## AlCo (Pm-3m), free-standing wire, 2.11 nm across and running along [100],, 88-atom Al₄₄Co₄₄ repeat unit, axial transport at 300 K
RPBE on rescaled PBEsol geometries results
remark: not checked against measurements
G_ball: 24.0 G₀
ballistic conductance per unit area: 0.513 ×10¹⁵ S/m²
specific ballistic conductance (G/A) divided by its bulk value: 1.10
conductivity ratio σ/σ_bulk assuming equal, constant relaxation times: 0.763
G↑/(G↑ + G↓) in the ballistic limit (↑ = majority spin): 55 %

## ScAl₂ (Fd-3m), free-standing wire, 0.62 nm across and running along [110],, 9-atom Al₆Sc₃ repeat unit, axial transport at 300 K
DFT-r2SCAN results
remark: not checked against measurements; magnetic here, unlike the bulk, perhaps spuriously; functionals differ widely on its moments; gapped, so only thermal carriers conduct and the value is very unsure
G_ball: 0.212 G₀
ballistic conductance per unit area: 0.0542 ×10¹⁵ S/m²
specific ballistic conductance (G/A) divided by its bulk value: 0.0997
conductivity ratio σ/σ_bulk assuming equal, constant relaxation times: 0.0409

## Al₃Pt₂ (P-3m1), free-standing wire, 0.97 nm across and running along [0001],, 24-atom Al₁₄Pt₁₀ repeat unit, axial transport at 300 K
PBEsol on rescaled r2SCAN geometries results
remark: not checked against measurements
ballistic conductance for a Fermi level shift of -0.2 eV: 5.95 G₀
ballistic conductance for a Fermi level shift of -0.1 eV: 5.87 G₀
ballistic conductance for a Fermi level shift of +0.1 eV: 4.37 G₀
ballistic conductance for a Fermi level shift of +0.2 eV: 4.49 G₀

## TaC (Fm-3m), free-standing wire, 0.76 nm across and running along [100],, 18-atom Ta₉C₉ repeat unit, axial transport at 300 K
PBEsol + non-self-consistent spin-orbit coupling on rescaled r2SCAN geometries results
remark: not checked against measurements
G_ball: 5.00 G₀
ballistic conductance per unit area: 0.872 ×10¹⁵ S/m²
specific ballistic conductance (G/A) divided by its bulk value: 0.920
conductivity ratio σ/σ_bulk assuming equal, constant relaxation times: 0.738

## Co (P6₃/mmc), free-standing wire, 1.19 nm across and running along [10-10],, 46 atoms per unit cell, T = 300 K, transport along the wire axis
RPBE on rescaled PBEsol geometries results
remark: not checked against measurements; a lower magnetic state may have been missed
G_ball: 12.3 G₀
ballistic conductance per unit area: 0.814 ×10¹⁵ S/m²
specific ballistic conductance (G/A) divided by its bulk value: 0.786
conductivity ratio σ/σ_bulk assuming equal, constant relaxation times: 0.720
G↑/(G↑ + G↓) in the ballistic limit (↑ = majority spin): 57 %

## Ta₂Si (I4/mcm), free-standing wire, 0.64 nm across and running along [001],, 10-atom Ta₆Si₄ repeat unit, axial transport at 300 K
RPBE on rescaled r2SCAN geometries results
remark: not checked against measurements; functionals differ widely on its moments
ballistic conductance for a Fermi level shift of -0.2 eV: 2.52 G₀
ballistic conductance for a Fermi level shift of -0.1 eV: 0.959 G₀
ballistic conductance for a Fermi level shift of +0.1 eV: 0.663 G₀
ballistic conductance for a Fermi level shift of +0.2 eV: 1.00 G₀

## Al3Hf (I4/mmm), free-standing 0.81 nm diameter [100] nanowire, D022 structure, 12 atoms per repeat, as Al9Hf3, 300 K, current along the wire
DFT-r2SCAN results
remark: not checked against measurements; magnetic here, unlike the bulk, perhaps spuriously; functionals differ widely on its moments; another spin state competes
G_ball: 3.90 G₀
ballistic conductance per unit area: 0.581 ×10¹⁵ S/m²
specific ballistic conductance (G/A) divided by its bulk value: 1.12
conductivity ratio σ/σ_bulk assuming equal, constant relaxation times: 0.768
G↑/(G↑ + G↓) in the ballistic limit (↑ = majority spin): 36 %

## TaSi₂ (P6₂22), free-standing wire, 0.45 nm across and running along [10-10],, 9-atom Ta₃Si₆ repeat unit, axial transport at 300 K
DFT-r2SCAN results
remark: not checked against measurements; partly reconstructed from the ideal cut
ballistic conductance for a Fermi level shift of -0.2 eV: 1.98 G₀
ballistic conductance for a Fermi level shift of -0.1 eV: 2.00 G₀
ballistic conductance for a Fermi level shift of +0.1 eV: 1.56 G₀
ballistic conductance for a Fermi level shift of +0.2 eV: 1.21 G₀

## Ta₂N (P-3m1), free-standing wire, 0.47 nm across and running along [2-1-10],, 4-atom Ta₂N₂ repeat unit, axial transport at 300 K
DFT-r2SCAN results
remark: not checked against measurements; magnetic here, unlike the bulk, perhaps spuriously
ballistic conductance for a Fermi level shift of -0.2 eV: 2.71 G₀
ballistic conductance for a Fermi level shift of -0.1 eV: 0.823 G₀
ballistic conductance for a Fermi level shift of +0.1 eV: 0.492 G₀
ballistic conductance for a Fermi level shift of +0.2 eV: 0.976 G₀

## Al₃Ru₂ (I4/mmm), free-standing wire, 0.75 nm across and running along [100],, 10-atom Al₆Ru₄ repeat unit, axial transport at 300 K
DFT-r2SCAN results
remark: not checked against measurements; magnetic here, unlike the bulk, perhaps spuriously; functionals differ widely on its moments; another spin state competes
G_ball: 4.36 G₀
ballistic conductance per unit area: 0.769 ×10¹⁵ S/m²
specific ballistic conductance (G/A) divided by its bulk value: 1.58
conductivity ratio σ/σ_bulk assuming equal, constant relaxation times: 1.03
G↑/(G↑ + G↓) in the ballistic limit (↑ = majority spin): 48 %

## Ir (Fm-3m), free-standing wire, 1.52 nm across and running along [111],, 85 atoms per unit cell, T = 300 K, transport along the wire axis
RPBE on rescaled r2SCAN geometries results
remark: not checked against measurements
G_ball: 11.0 G₀
ballistic conductance per unit area: 0.461 ×10¹⁵ S/m²
specific ballistic conductance (G/A) divided by its bulk value: 0.246
conductivity ratio σ/σ_bulk assuming equal, constant relaxation times: 0.0489

## HfN (Fm-3m), free-standing wire, 0.44 nm across and running along [100],, 6-atom Hf₃N₃ repeat unit, axial transport at 300 K
RPBE on rescaled r2SCAN geometries results
remark: not checked against measurements; run without spin, though it may be magnetic
ballistic conductance for a Fermi level shift of -0.2 eV: 1.00 G₀
ballistic conductance for a Fermi level shift of -0.1 eV: 1.01 G₀
ballistic conductance for a Fermi level shift of +0.1 eV: 1.97 G₀
ballistic conductance for a Fermi level shift of +0.2 eV: 1.99 G₀

## Al₂Au (Fm-3m), free-standing wire, 0.48 nm across and running along [100],, 6-atom Al₄Au₂ repeat unit, axial transport at 300 K
RPBE on rescaled r2SCAN geometries results
remark: not checked against measurements
G_ball: 2.97 G₀
ballistic conductance per unit area: 1.24 ×10¹⁵ S/m²
specific ballistic conductance (G/A) divided by its bulk value: 1.71
conductivity ratio σ/σ_bulk assuming equal, constant relaxation times: 1.33